Formula & Space group & Case & Theory & Remark & Result \\
\hline
Ba6Ni5O15 & R32 & point defect Ag_Ni (site 2 of 3), site fraction 1/5 & SOGGA11 & doubtful: it includes the strain energy of another functional's geometry & substitution energy 3.2 eV \\
LaCe2Fe3Ge9 & Fmm2 & - & hybrid DFT (HSE06) & doubtful: it includes the strain energy of another functional's geometry & heat of formation -0.3 eV per atom \\
Fe2AlSi & P4/mmm & (110) surface, 11.8 Å film & DFT (r2SCAN) & - & DOS within ~0.2 eV of E_F 0.451 states/eV per atom; spin polarization P close to the Fermi level -27.72 %; largest on-site spin moment 2.280 μB \\
SmTl & Pm-3m & - & r2SCAN+SOC & - & magnetic moment 2.9 μB per atom \\
Y5Ag & P4/mmm & - & hybrid DFT (HSE06) & - & DOS within ~0.2 eV of E_F 1.280 states/eV per atom \\
K3NbO2S2(110) surface & Fmm2 & t_film = 6.9 Å & hybrid DFT (HSE06) & - & mean distance to the closest neighbouring atom 2.287 angstrom; slab thickness d between the centres of the outermost atoms 5.589 angstrom; shortest interatomic distance d_min 1.775 angstrom \\
Cd6SSe2Te3 & Pmm2 & point defect Sb_Se, site fraction 1/4 & PET-OMat-S (machine-learned potential) & - & substitution energy 1.8 eV \\
SrAl6HfO12 & C2 & neutral point defect V_Al (site 4 of 4), 40 atoms per supercell & vdW-DF2 & - & net spin magnetic moment per cell 3 μB; largest on-site spin moment 0.392 μB \\
V2MoB6 & P6/mmm & - & AM05 & - & DOS within ~0.4 eV of E_F 0.435 states/eV per atom \\
HfNi2Si2 & I4/mmm & K substituting for Hf, 1 in 5 & MACE-MPA-0 (machine-learned potential) & - & substitution energy 3.9 eV \\
Sc4Ir2Si & R-3m & - & MACE-MPA-0 (machine-learned potential) & - & bulk modulus B_0 106 GPa \\
HfCl2Br2 & P2/c & - & rev-vdW-DF2 & doubtful: two programs disagree under rev-vdW-DF2 & volume per atom 30 Å³ per atom \\